Relaxed structures from a DFT study of B substituting for Si at the coincidence interface of tetragonal MoSi2(110) with bcc Ta(110)

They can include metastable forms and reference structures, such as a clean host or a free molecule. Learned potentials proposed many of the starting structures, and made any amorphous part.

A periodic cell (BMo36Si71Ta56), relaxed in r2SCAN with the first 32 atoms held:
164
Lattice="-4.5389 7.8367 0 -9.0132 -7.8367 0 0 0 23.0665" pbc="T T T"
Ta -7.262 -4.161 19.727
Ta -6.916 -1.426 19.727
Ta -9.531 -0.243 19.727
Ta -9.186 2.493 19.727
Ta -10.165 -5.786 19.816
Ta -9.807 -2.971 19.803
Ta -4.37 -2.616 19.803
Ta -12.435 -1.868 19.816
Ta -1.448 -0.834 19.837
Ta -4.012 0.199 19.816
Ta -12.077 0.948 19.803
Ta -6.64 1.302 19.803
Ta -3.717 3.084 19.837
Ta -6.282 4.118 19.816
Si -9.293 -4.247 22.044
Si -4.885 -1.34 22.044
Si -11.562 -0.328 22.044
Si -7.155 2.578 22.044
Si -7.066 -5.446 22.104
Si -4.842 -4.059 22.104
Mo -7.089 -2.794 22.148
Si -9.336 -1.528 22.104
Si -7.111 -0.141 22.104
Si -2.608 -0.109 22.122
Mo -9.358 1.125 22.148
Si -2.557 2.359 22.122
Si -4.878 3.809 22.122
Si -4.826 6.277 22.122
Mo -9.31 -6.772 22.207
Mo -11.579 -2.854 22.207
Mo -4.868 1.185 22.207
Mo -7.137 5.104 22.207
Si -8.202 -6.078 1.323
Mo -10.458 -4.769 1.325
Mo -5.953 -4.753 1.295
Si -8.205 -3.465 1.299
Si -10.472 -2.16 1.322
Si -5.97 -2.123 1.3
Mo -12.728 -0.851 1.325
Mo -8.223 -0.835 1.293
Mo -3.718 -0.818 1.325
Si -10.475 0.454 1.299
Si -5.973 0.491 1.322
Si -1.45 0.473 1.334
Si -8.24 1.796 1.301
Si -3.713 1.775 1.334
Mo -5.987 3.099 1.325
Si -8.243 4.408 1.325
Si -3.72 4.392 1.334
Si -5.985 5.692 1.34
Mo -9.329 -6.712 3.587
Si -7.061 -5.397 3.588
Si -9.347 -4.106 3.581
Si -4.836 -4.106 3.594
Mo -11.6 -2.795 3.586
Mo -7.087 -2.794 3.577
Si -9.334 -1.48 3.579
Si -4.824 -1.487 3.586
Si -11.617 -0.187 3.581
Si -7.107 -0.189 3.58
Si -2.591 -0.192 3.587
Mo -9.357 1.124 3.577
Mo -4.843 1.124 3.586
Si -7.098 2.439 3.587
Si -2.571 2.437 3.584
Si -4.862 3.729 3.586
Mo -7.115 5.041 3.59
Si -4.842 6.355 3.585
Mo -10.462 -4.753 5.839
Si -10.48 -2.147 5.848
Mo -12.732 -0.835 5.839
Mo -8.22 -0.836 5.846
Mo -3.709 -0.838 5.841
Si -1.435 0.476 5.847
Si -3.726 1.767 5.848
Mo -5.979 3.082 5.841
Si -3.707 4.397 5.847
Si -6.001 5.682 5.843
Si -8.207 -6.063 5.853
Mo -5.942 -4.748 5.865
Si -8.192 -3.441 5.851
Si -5.971 -2.15 5.85
Si -10.466 0.484 5.851
Si -5.959 0.475 5.856
Si -8.243 1.771 5.852
Si -8.262 4.374 5.935
Mo -9.321 -6.73 8.1
Si -7.025 -5.401 8.113
Si -9.323 -4.122 8.102
B -4.945 -4.119 8.114
Mo -11.586 -2.811 8.1
Mo -7.061 -2.808 8.125
Si -4.825 -1.564 8.101
Si -9.33 -1.503 8.121
Si -11.6 -0.193 8.1
Si -7.095 -0.163 8.122
Si -2.583 -0.187 8.088
Mo -9.351 1.141 8.126
Mo -4.851 1.135 8.103
Si -2.582 2.431 8.091
Si -7.175 2.497 8.103
Si -4.848 3.72 8.088
Mo -7.115 5.057 8.103
Si -4.857 6.347 8.09
Mo -10.435 -4.815 10.282
Mo -5.93 -4.741 10.295
Mo -12.705 -0.894 10.281
Mo -8.217 -0.836 10.332
Mo -3.731 -0.78 10.278
Mo -6.001 3.145 10.278
Si -8.142 -6.198 10.429
Si -8.181 -3.489 10.378
Si -10.417 -2.288 10.439
Si -5.966 -2.101 10.368
Si -10.459 0.438 10.37
Si -1.416 0.397 10.36
Si -6.016 0.617 10.426
Si -8.243 1.82 10.367
Si -3.74 1.847 10.362
Si -3.687 4.317 10.363
Si -8.302 4.509 10.354
Si -6.012 5.762 10.362
Ta -2.581 1.121 12.647
Ta -4.85 5.044 12.647
Ta -9.026 -7.742 12.667
Ta -8.672 -4.928 12.679
Ta -11.297 -3.825 12.671
Ta -5.793 -3.386 12.735
Ta -2.883 -1.765 12.659
Ta -10.938 -1.005 12.678
Ta -5.507 -0.658 12.672
Ta -8.049 0.542 12.748
Ta -10.66 1.725 12.74
Ta -5.147 2.159 12.669
Ta -7.78 3.27 12.661
Ta -8.398 -2.197 12.753
Ta -7.26 -4.191 15.085
Ta -9.842 -3.057 15.096
Ta -4.337 -2.528 15.088
Ta -6.917 -1.392 15.086
Ta -1.448 -0.835 15.08
Ta -9.527 -0.27 15.085
Ta -4.016 0.275 15.054
Ta -12.109 0.862 15.093
Ta -6.604 1.393 15.093
Ta -1.148 1.975 15.056
Ta -9.186 2.527 15.08
Ta -3.717 3.085 15.082
Ta -6.287 4.194 15.052
Ta -3.417 5.895 15.056
Ta -8.708 -5.018 17.384
Ta -5.783 -3.354 17.39
Ta -8.394 -2.232 17.392
Ta -2.881 -1.684 17.424
Ta -10.977 -1.099 17.384
Ta -5.469 -0.569 17.384
Ta -0.014 0.016 17.425
Ta -8.052 0.566 17.391
Ta -2.582 1.125 17.398
Ta -10.664 1.686 17.39
Ta -5.15 2.235 17.424
Ta -7.739 3.351 17.383
Ta -2.284 3.935 17.425
Ta -4.852 5.044 17.398

A periodic cell (BMo36Si71Ta56), relaxed in r2SCAN with the first 32 atoms held:
164
Lattice="-4.5389 7.8367 0 -9.0132 -7.8367 0 0 0 23.0665" pbc="T T T"
Ta -7.262 -4.161 19.727
Ta -6.916 -1.426 19.727
Ta -9.531 -0.243 19.727
Ta -9.186 2.493 19.727
Ta -10.165 -5.786 19.816
Ta -9.807 -2.971 19.803
Ta -4.37 -2.616 19.803
Ta -12.435 -1.868 19.816
Ta -1.448 -0.834 19.837
Ta -4.012 0.199 19.816
Ta -12.077 0.948 19.803
Ta -6.64 1.302 19.803
Ta -3.717 3.084 19.837
Ta -6.282 4.118 19.816
Si -9.293 -4.247 22.044
Si -4.885 -1.34 22.044
Si -11.562 -0.328 22.044
Si -7.155 2.578 22.044
Si -7.066 -5.446 22.104
Si -4.842 -4.059 22.104
Mo -7.089 -2.794 22.148
Si -9.336 -1.528 22.104
Si -7.111 -0.141 22.104
Si -2.608 -0.109 22.122
Mo -9.358 1.125 22.148
Si -2.557 2.359 22.122
Si -4.878 3.809 22.122
Si -4.826 6.277 22.122
Mo -9.31 -6.772 22.207
Mo -11.579 -2.854 22.207
Mo -4.868 1.185 22.207
Mo -7.137 5.104 22.207
Si -8.2 -6.079 1.322
Mo -10.455 -4.769 1.329
Mo -5.95 -4.753 1.296
Si -8.202 -3.464 1.301
Si -10.469 -2.161 1.322
Si -5.968 -2.123 1.3
Mo -12.724 -0.851 1.328
Mo -8.22 -0.835 1.296
Mo -3.715 -0.817 1.329
Si -10.472 0.454 1.3
Si -5.97 0.491 1.323
Si -1.447 0.474 1.335
Si -8.237 1.795 1.298
Si -3.71 1.775 1.334
Mo -5.984 3.101 1.328
Si -8.239 4.41 1.322
Si -3.716 4.392 1.334
Si -5.98 5.694 1.334
Mo -9.325 -6.713 3.591
Si -7.059 -5.399 3.581
Si -9.342 -4.106 3.586
Si -4.834 -4.108 3.581
Mo -11.593 -2.794 3.591
Mo -7.08 -2.794 3.582
Si -9.328 -1.481 3.582
Si -4.82 -1.482 3.586
Si -11.612 -0.188 3.584
Si -7.103 -0.191 3.582
Si -2.586 -0.189 3.591
Mo -9.351 1.124 3.58
Mo -4.838 1.126 3.59
Si -7.089 2.437 3.582
Si -2.564 2.438 3.587
Si -4.853 3.73 3.586
Mo -7.107 5.042 3.59
Si -4.835 6.356 3.587
Mo -12.725 -0.835 5.847
Mo -3.701 -0.835 5.848
Si -3.713 1.771 5.849
Mo -5.968 3.085 5.844
Si -8.205 -6.066 5.854
Mo -10.453 -4.752 5.85
Mo -5.943 -4.755 5.853
Si -8.186 -3.44 5.859
Si -10.471 -2.147 5.857
Si -5.962 -2.149 5.865
Mo -8.211 -0.839 5.854
Si -10.46 0.476 5.854
Si -5.949 0.474 5.854
Si -1.429 0.478 5.854
Si -8.232 1.767 5.85
Si -8.222 4.399 5.851
Si -3.695 4.398 5.853
Si -5.987 5.691 5.854
Mo -9.312 -6.727 8.112
Si -7.058 -5.427 8.129
Si -9.314 -4.116 8.129
Si -4.814 -4.09 8.12
Mo -11.575 -2.809 8.114
Si -9.314 -1.509 8.144
Si -11.589 -0.204 8.118
Si -7.084 -0.169 8.127
Si -2.579 -0.189 8.104
Mo -9.34 1.113 8.133
Mo -4.839 1.143 8.101
Si -2.57 2.437 8.106
Si -7.094 2.45 8.107
Si -4.836 3.736 8.099
Mo -7.114 5.06 8.107
Si -4.846 6.355 8.105
Mo -7.053 -2.79 8.165
Si -4.857 -1.487 8.174
Mo -10.425 -4.812 10.301
Mo -5.929 -4.754 10.311
B -5.927 -2.186 10.278
Mo -12.7 -0.894 10.294
Mo -8.141 -0.866 10.345
Mo -3.758 -0.762 10.299
Mo -6.003 3.155 10.291
Si -8.091 -3.449 10.433
Si -3.866 -3.234 10.449
Si -10.42 0.419 10.409
Si -1.423 0.401 10.371
Si -6.014 0.61 10.411
Si -8.221 1.82 10.364
Si -3.739 1.863 10.378
Si -3.684 4.329 10.371
Si -6.025 5.769 10.375
Si -8.136 -6.201 10.451
Si -10.388 -2.288 10.465
Ta -5.865 -3.332 12.644
Ta -5.539 -0.674 12.616
Ta -7.822 3.274 12.649
Ta -9.048 -7.75 12.681
Ta -8.699 -4.924 12.689
Ta -11.321 -3.834 12.683
Ta -2.889 -1.767 12.673
Ta -10.986 -1.002 12.697
Ta -8.088 0.539 12.735
Ta -2.59 1.119 12.658
Ta -5.171 2.133 12.669
Ta -4.865 5.033 12.654
Ta -8.475 -2.185 12.782
Ta -10.696 1.742 12.754
Ta -4.039 0.265 15.044
Ta -6.311 4.191 15.046
Ta -7.276 -4.179 15.076
Ta -9.863 -3.056 15.112
Ta -4.362 -2.527 15.064
Ta -6.934 -1.387 15.065
Ta -1.464 -0.837 15.09
Ta -9.55 -0.262 15.091
Ta -12.129 0.869 15.102
Ta -6.627 1.392 15.081
Ta -1.166 1.974 15.067
Ta -9.206 2.538 15.07
Ta -3.737 3.074 15.084
Ta -3.44 5.891 15.067
Ta -8.715 -5.016 17.387
Ta -5.792 -3.349 17.381
Ta -8.401 -2.23 17.391
Ta -2.892 -1.685 17.422
Ta -10.986 -1.097 17.389
Ta -5.478 -0.569 17.377
Ta -0.024 0.016 17.429
Ta -8.059 0.566 17.391
Ta -2.593 1.122 17.401
Ta -10.67 1.69 17.387
Ta -5.162 2.231 17.422
Ta -7.752 3.352 17.377
Ta -2.295 3.932 17.429
Ta -4.865 5.04 17.399

A periodic cell (BMo36Si71Ta56), relaxed in r2SCAN with the first 32 atoms held:
164
Lattice="-4.5389 7.8367 0 -9.0132 -7.8367 0 0 0 23.0665" pbc="T T T"
Ta -7.262 -4.161 19.727
Ta -6.916 -1.426 19.727
Ta -9.531 -0.243 19.727
Ta -9.186 2.493 19.727
Ta -10.165 -5.786 19.816
Ta -9.807 -2.971 19.803
Ta -4.37 -2.616 19.803
Ta -12.435 -1.868 19.816
Ta -1.448 -0.834 19.837
Ta -4.012 0.199 19.816
Ta -12.077 0.948 19.803
Ta -6.64 1.302 19.803
Ta -3.717 3.084 19.837
Ta -6.282 4.118 19.816
Si -9.293 -4.247 22.044
Si -4.885 -1.34 22.044
Si -11.562 -0.328 22.044
Si -7.155 2.578 22.044
Si -7.066 -5.446 22.104
Si -4.842 -4.059 22.104
Mo -7.089 -2.794 22.148
Si -9.336 -1.528 22.104
Si -7.111 -0.141 22.104
Si -2.608 -0.109 22.122
Mo -9.358 1.125 22.148
Si -2.557 2.359 22.122
Si -4.878 3.809 22.122
Si -4.826 6.277 22.122
Mo -9.31 -6.772 22.207
Mo -11.579 -2.854 22.207
Mo -4.868 1.185 22.207
Mo -7.137 5.104 22.207
Si -8.204 -6.077 1.323
Mo -10.459 -4.767 1.328
Mo -5.954 -4.751 1.296
Si -8.205 -3.462 1.3
Si -10.473 -2.158 1.322
Si -5.97 -2.121 1.3
Mo -12.728 -0.85 1.328
Mo -8.223 -0.833 1.296
Mo -3.718 -0.815 1.329
Si -10.475 0.456 1.299
Si -5.973 0.493 1.322
Si -1.45 0.476 1.335
Si -8.24 1.798 1.299
Si -3.714 1.777 1.334
Mo -5.988 3.103 1.328
Si -8.243 4.412 1.323
Si -3.72 4.394 1.334
Si -5.984 5.696 1.335
Mo -9.332 -6.709 3.592
Si -7.066 -5.394 3.583
Si -9.349 -4.102 3.582
Si -4.841 -4.103 3.584
Mo -11.601 -2.79 3.59
Mo -7.088 -2.79 3.582
Si -9.335 -1.476 3.581
Si -4.825 -1.477 3.59
Si -11.619 -0.184 3.582
Si -7.11 -0.186 3.581
Si -2.591 -0.185 3.59
Mo -9.357 1.129 3.58
Mo -4.845 1.129 3.591
Si -7.097 2.441 3.584
Si -2.572 2.441 3.586
Si -4.861 3.734 3.586
Mo -7.114 5.047 3.592
Si -4.843 6.36 3.586
Mo -10.464 -4.751 5.845
Mo -12.736 -0.828 5.845
Mo -5.98 3.091 5.846
Si -3.709 4.4 5.85
Si -8.215 -6.061 5.855
Mo -5.954 -4.747 5.857
Si -8.199 -3.435 5.854
Si -10.483 -2.142 5.85
Si -5.974 -2.142 5.859
Mo -8.223 -0.83 5.853
Mo -3.708 -0.827 5.852
Si -10.469 0.485 5.851
Si -5.962 0.481 5.851
Si -1.44 0.482 5.864
Si -8.245 1.777 5.854
Si -3.725 1.772 5.853
Si -8.229 4.406 5.863
Si -5.997 5.698 5.854
Mo -9.337 -6.729 8.136
Si -7.072 -5.42 8.141
Si -9.341 -4.116 8.112
Si -4.834 -4.07 8.139
Mo -11.59 -2.81 8.102
Mo -7.09 -2.789 8.142
Si -9.341 -1.502 8.134
Si -4.827 -1.455 8.12
Si -11.605 -0.194 8.101
Si -7.105 -0.158 8.134
Mo -9.357 1.132 8.134
Mo -4.856 1.15 8.103
Si -2.589 2.436 8.089
Si -7.106 2.461 8.114
Si -4.854 3.748 8.107
Mo -7.119 5.074 8.115
Si -4.853 6.351 8.1
Si -2.547 -0.161 8.169
Mo -10.45 -4.875 10.287
Mo -5.95 -4.746 10.346
Mo -12.711 -0.873 10.265
Mo -8.225 -0.835 10.344
Mo -3.734 -0.727 10.308
B -1.312 0.425 10.314
Si -3.743 1.863 10.336
Mo -6.007 3.176 10.301
Si -8.214 -6.223 10.443
Si -8.203 -3.497 10.398
Si -5.968 -2.093 10.39
Si -10.478 0.44 10.383
Si -8.249 1.827 10.389
Si -3.694 4.331 10.363
Si -6.012 6.006 10.419
Si -10.426 -2.305 10.452
Si -6.028 0.642 10.451
Si -8.272 4.567 10.453
Ta -0.059 0.07 12.603
Ta -2.553 1.092 12.558
Ta -4.857 5.032 12.634
Ta -8.669 -4.937 12.683
Ta -11.289 -3.838 12.667
Ta -2.897 -1.801 12.694
Ta -10.958 -1.012 12.674
Ta -5.513 -0.667 12.683
Ta -5.126 2.13 12.67
Ta -7.78 3.249 12.683
Ta -5.795 -3.391 12.766
Ta -8.408 -2.204 12.766
Ta -8.058 0.528 12.761
Ta -10.671 1.711 12.754
Ta -4.006 0.27 15.035
Ta -1.155 1.959 15.027
Ta -3.426 5.879 15.046
Ta -7.268 -4.201 15.095
Ta -9.849 -3.067 15.095
Ta -4.341 -2.538 15.106
Ta -6.925 -1.4 15.093
Ta -1.447 -0.847 15.066
Ta -9.541 -0.277 15.09
Ta -12.126 0.849 15.082
Ta -6.6 1.383 15.092
Ta -9.189 2.516 15.093
Ta -3.71 3.076 15.067
Ta -6.283 4.184 15.056
Ta -8.712 -5.024 17.382
Ta -5.785 -3.357 17.395
Ta -8.4 -2.236 17.394
Ta -2.882 -1.687 17.425
Ta -10.985 -1.104 17.383
Ta -5.47 -0.57 17.384
Ta -0.018 0.012 17.419
Ta -8.055 0.561 17.394
Ta -2.582 1.12 17.389
Ta -10.669 1.681 17.393
Ta -5.146 2.23 17.42
Ta -7.737 3.346 17.386
Ta -2.285 3.928 17.423
Ta -4.853 5.04 17.397

A periodic cell (BMo36Si71Ta56), relaxed in r2SCAN with the first 32 atoms held:
164
Lattice="-4.5389 7.8367 0 -9.0132 -7.8367 0 0 0 23.0665" pbc="T T T"
Ta -7.262 -4.161 19.727
Ta -6.916 -1.426 19.727
Ta -9.531 -0.243 19.727
Ta -9.186 2.493 19.727
Ta -10.165 -5.786 19.816
Ta -9.807 -2.971 19.803
Ta -4.37 -2.616 19.803
Ta -12.435 -1.868 19.816
Ta -1.448 -0.834 19.837
Ta -4.012 0.199 19.816
Ta -12.077 0.948 19.803
Ta -6.64 1.302 19.803
Ta -3.717 3.084 19.837
Ta -6.282 4.118 19.816
Si -9.293 -4.247 22.044
Si -4.885 -1.34 22.044
Si -11.562 -0.328 22.044
Si -7.155 2.578 22.044
Si -7.066 -5.446 22.104
Si -4.842 -4.059 22.104
Mo -7.089 -2.794 22.148
Si -9.336 -1.528 22.104
Si -7.111 -0.141 22.104
Si -2.608 -0.109 22.122
Mo -9.358 1.125 22.148
Si -2.557 2.359 22.122
Si -4.878 3.809 22.122
Si -4.826 6.277 22.122
Mo -9.31 -6.772 22.207
Mo -11.579 -2.854 22.207
Mo -4.868 1.185 22.207
Mo -7.137 5.104 22.207
Si -8.2 -6.079 1.321
Mo -10.456 -4.77 1.328
Mo -5.951 -4.754 1.295
Si -8.203 -3.465 1.3
Si -10.469 -2.161 1.322
Si -5.968 -2.124 1.299
Mo -12.725 -0.852 1.327
Mo -8.22 -0.835 1.296
Mo -3.715 -0.818 1.327
Si -10.472 0.453 1.3
Si -5.971 0.49 1.323
Si -1.447 0.473 1.334
Si -8.238 1.794 1.299
Si -3.711 1.775 1.334
Mo -5.985 3.1 1.327
Si -8.24 4.409 1.322
Si -3.716 4.391 1.334
Si -5.98 5.693 1.333
Mo -9.326 -6.714 3.59
Si -7.061 -5.401 3.582
Si -9.344 -4.108 3.583
Si -4.836 -4.11 3.58
Mo -11.595 -2.795 3.59
Mo -7.083 -2.796 3.579
Si -9.328 -1.481 3.586
Si -4.822 -1.483 3.583
Si -11.613 -0.189 3.584
Si -7.104 -0.192 3.583
Si -2.585 -0.19 3.584
Mo -9.352 1.122 3.579
Mo -4.839 1.123 3.591
Si -7.091 2.434 3.582
Si -2.567 2.436 3.587
Si -4.854 3.728 3.584
Mo -7.108 5.041 3.589
Si -4.835 6.355 3.586
Mo -10.459 -4.757 5.846
Mo -12.727 -0.837 5.846
Mo -3.702 -0.836 5.843
Mo -5.969 3.082 5.842
Si -8.224 4.392 5.849
Si -3.697 4.395 5.849
Si -5.986 5.687 5.848
Si -8.206 -6.068 5.855
Mo -5.944 -4.758 5.851
Si -8.193 -3.443 5.853
Si -5.969 -2.151 5.854
Si -10.474 -2.149 5.856
Mo -8.212 -0.837 5.856
Si -10.459 0.475 5.857
Si -5.955 0.473 5.86
Si -1.429 0.477 5.851
Si -8.235 1.763 5.854
Si -3.718 1.768 5.856
Mo -9.315 -6.733 8.112
Si -7.056 -5.43 8.138
Si -9.327 -4.123 8.116
Si -4.82 -4.093 8.134
Mo -11.583 -2.814 8.108
Mo -7.077 -2.807 8.129
Si -9.322 -1.507 8.138
Si -4.834 -1.473 8.1
Si -11.592 -0.205 8.119
Si -2.569 -0.19 8.097
Mo -9.341 1.119 8.139
Mo -4.847 1.131 8.12
Si -7.095 2.446 8.1
Si -2.579 2.43 8.109
Si -4.836 3.728 8.096
Mo -7.113 5.059 8.102
Si -4.845 6.349 8.104
Si -7.073 -0.155 8.18
Mo -10.433 -4.818 10.297
Mo -5.923 -4.766 10.345
Si -5.964 -2.079 10.344
Mo -12.704 -0.899 10.296
Mo -8.199 -0.853 10.348
Mo -3.766 -0.755 10.284
Mo -5.981 3.11 10.274
Si -8.163 -3.498 10.4
Si -10.406 -2.285 10.45
Si -10.424 0.438 10.412
Si -1.425 0.396 10.376
Si -8.083 1.732 10.357
Si -3.777 1.819 10.371
Si -3.685 4.305 10.372
Si -8.28 4.53 10.43
Si -6.014 5.763 10.376
Si -8.139 -6.21 10.457
B -5.871 0.751 10.505
Ta -5.555 -0.603 12.577
Ta -5.187 2.15 12.645
Ta -4.868 5.033 12.648
Ta -9.049 -7.749 12.683
Ta -8.699 -4.927 12.694
Ta -11.315 -3.826 12.679
Ta -5.808 -3.354 12.73
Ta -2.898 -1.747 12.665
Ta -10.97 -1.013 12.696
Ta -8.122 0.543 12.738
Ta -2.595 1.132 12.652
Ta -7.811 3.267 12.664
Ta -8.423 -2.194 12.765
Ta -10.712 1.731 12.776
Ta -4.044 0.281 15.034
Ta -6.31 4.195 15.049
Ta -7.272 -4.179 15.087
Ta -9.857 -3.054 15.106
Ta -4.35 -2.517 15.077
Ta -6.928 -1.38 15.068
Ta -1.471 -0.833 15.082
Ta -9.548 -0.269 15.097
Ta -12.131 0.863 15.106
Ta -6.628 1.397 15.078
Ta -1.168 1.977 15.065
Ta -9.204 2.534 15.085
Ta -3.739 3.081 15.082
Ta -3.437 5.89 15.064
Ta -8.716 -5.015 17.388
Ta -5.788 -3.347 17.387
Ta -8.399 -2.23 17.391
Ta -2.892 -1.683 17.421
Ta -10.987 -1.1 17.388
Ta -5.479 -0.565 17.375
Ta -0.026 0.016 17.428
Ta -8.061 0.565 17.39
Ta -2.595 1.125 17.398
Ta -10.671 1.689 17.393
Ta -5.161 2.234 17.423
Ta -7.748 3.35 17.384
Ta -2.293 3.933 17.429
Ta -4.863 5.042 17.399

A slab (BMo36Si71Ta56), relaxed in r2SCAN with the first 32 atoms held:
164
Lattice="-4.5389 7.8367 0 -9.0132 -7.8367 0 0 0 33.63" pbc="T T F"
Ta -7.262 -4.16 13.429
Ta -6.917 -1.425 13.429
Ta -9.532 -0.241 13.429
Ta -9.186 2.494 13.429
Ta -10.166 -5.785 13.518
Ta -9.808 -2.969 13.505
Ta -4.371 -2.615 13.505
Ta -12.436 -1.866 13.518
Ta -1.448 -0.833 13.539
Ta -4.013 0.201 13.518
Ta -12.078 0.949 13.505
Ta -6.64 1.304 13.505
Ta -3.718 3.086 13.539
Ta -6.283 4.119 13.518
Si -9.293 -4.246 15.746
Si -4.886 -1.339 15.746
Si -11.563 -0.327 15.746
Si -7.155 2.58 15.746
Si -7.067 -5.445 15.807
Si -4.843 -4.058 15.807
Mo -7.089 -2.792 15.85
Si -9.337 -1.526 15.807
Si -7.112 -0.139 15.807
Si -2.609 -0.108 15.824
Mo -9.359 1.126 15.85
Si -2.557 2.36 15.824
Si -4.878 3.811 15.824
Si -4.827 6.279 15.824
Mo -9.31 -6.771 15.909
Mo -11.58 -2.852 15.909
Mo -4.868 1.186 15.909
Mo -7.138 5.105 15.909
B -1.448 -0.833 5.739
Ta -2.553 1.071 6.433
Ta -4.883 5.1 6.433
Ta -8.647 -4.933 6.485
Ta -11.249 -3.903 6.458
Ta -5.818 -3.353 6.501
Ta -8.399 -2.239 6.497
Ta -3.186 -1.832 6.478
Ta -10.857 -1.136 6.498
Ta -5.593 -0.53 6.498
Ta -13.264 0.167 6.478
Ta -8.05 0.574 6.498
Ta -10.631 1.687 6.501
Ta -5.2 2.237 6.458
Ta -7.801 3.268 6.485
Ta -10.133 -5.878 8.723
Ta -12.417 -1.947 8.726
Ta -1.449 -0.833 8.667
Ta -4.032 0.281 8.727
Ta -3.718 3.086 8.686
Ta -6.316 4.212 8.724
Ta -7.243 -4.181 8.801
Ta -9.847 -3.083 8.786
Ta -4.398 -2.533 8.841
Ta -6.95 -1.393 8.808
Ta -9.499 -0.272 8.808
Ta -12.051 0.868 8.841
Ta -6.602 1.417 8.786
Ta -9.206 2.515 8.801
Ta -8.722 -5.02 11.093
Ta -5.788 -3.345 11.119
Ta -8.406 -2.237 11.117
Ta -2.866 -1.68 11.119
Ta -10.99 -1.113 11.096
Ta -5.459 -0.553 11.096
Ta -0.032 0.014 11.119
Ta -8.043 0.571 11.117
Ta -2.576 1.114 11.086
Ta -10.661 1.68 11.119
Ta -5.124 2.247 11.112
Ta -7.726 3.354 11.092
Ta -2.312 3.925 11.112
Ta -4.86 5.057 11.085
Si -8.205 -6.076 18.089
Mo -10.46 -4.768 18.092
Mo -5.955 -4.751 18.06
Si -8.209 -3.463 18.066
Si -10.474 -2.158 18.089
Si -5.971 -2.121 18.065
Mo -12.73 -0.85 18.092
Mo -8.224 -0.833 18.06
Mo -3.719 -0.816 18.092
Si -10.479 0.455 18.065
Si -5.974 0.492 18.089
Si -1.452 0.476 18.103
Si -8.24 1.797 18.064
Si -3.712 1.777 18.101
Mo -5.988 3.102 18.092
Si -8.243 4.411 18.089
Si -3.722 4.394 18.101
Si -5.982 5.696 18.101
Mo -9.334 -6.71 20.349
Si -7.074 -5.399 20.347
Si -4.839 -4.105 20.343
Mo -11.604 -2.792 20.348
Mo -7.09 -2.792 20.339
Si -9.341 -1.48 20.344
Si -7.108 -0.187 20.343
Mo -9.36 1.125 20.336
Si -7.097 2.437 20.345
Mo -7.115 5.046 20.349
Si -9.352 -4.105 20.352
Si -4.827 -1.479 20.35
Si -11.623 -0.185 20.351
Si -2.589 -0.185 20.353
Mo -4.844 1.125 20.35
Si -2.575 2.439 20.356
Si -4.859 3.733 20.351
Si -4.845 6.358 20.355
Si -8.22 -6.064 22.638
Mo -10.476 -4.745 22.602
Mo -5.952 -4.75 22.596
Si -8.209 -3.441 22.61
Si -10.487 -2.144 22.615
Si -5.969 -2.144 22.613
Mo -12.738 -0.84 22.601
Mo -8.225 -0.833 22.602
Mo -3.702 -0.829 22.61
Si -10.481 0.477 22.608
Si -5.963 0.477 22.611
Si -1.441 0.48 22.613
Si -8.243 1.773 22.605
Si -3.716 1.776 22.623
Mo -5.977 3.084 22.595
Si -8.232 4.397 22.607
Si -3.712 4.396 22.616
Si -5.986 5.697 22.622
Mo -9.304 -6.69 24.814
Mo -11.609 -2.795 24.849
Mo -9.358 1.121 24.848
Mo -4.857 1.129 24.842
Mo -7.112 5.032 24.837
Si -7.067 -5.393 24.891
Si -9.368 -4.112 24.9
Si -4.836 -4.1 24.883
Mo -7.083 -2.782 24.851
Si -9.342 -1.483 24.894
Si -4.801 -1.466 24.9
Si -11.638 -0.195 24.901
Si -7.109 -0.19 24.899
Si -2.57 -0.175 24.928
Si -7.098 2.435 24.869
Si -2.558 2.409 24.925
Si -4.857 3.733 24.88
Si -4.859 6.388 24.927
Mo -5.95 -4.732 27.033
Mo -5.997 3.073 27.007
Si -8.236 -6.069 27.09
Mo -10.503 -4.758 27.071
Si -8.19 -3.453 27.099
Si -10.544 -2.18 27.098
Si -5.932 -2.122 27.102
Mo -12.755 -0.857 27.076
Mo -8.233 -0.854 27.051
Mo -3.665 -0.809 27.055
Si -10.469 0.503 27.107
Si -5.944 0.497 27.12
Si -8.258 1.766 27.114
Si -3.771 1.795 27.134
Si -8.201 4.405 27.116
Si -3.751 4.373 27.109
Si -5.996 5.644 27.132
